compound & symmetry & theory & result \\
\hline
MgCN$_{2}$ & R$\bar{3}$m, #166 & the study of doping limits (r2SCAN+rVV10, against HSE06's band edges) & n-type doping limit below the CBM 0.74 eV; p-type pinning level E$_{pin}$ − E$_{VBM}$ 0.99 eV \\
Cs$_{2}$PtC$_{2}$ & P$\bar{3}$m1, #164 & the study of doping limits (r2SCAN, against HSE06's band edges) & n-type doping limit below the CBM -0.43 eV; p-type pinning level E$_{pin}$ − E$_{VBM}$ 0.27 eV; larger of the n-type and p-type doping limits 0.27 eV \\
K$_{5}$BaNbAs$_{4}$ & Cc, #9 & the study of doping limits (r2SCAN, against HSE06's band edges) & n-type doping limit below the CBM 0.27 eV \\
KLaGeS4 & P21 & the study of doping limits (r2SCAN, against HSE06's band edges) & n-type doping limit below the CBM 0.96 eV \\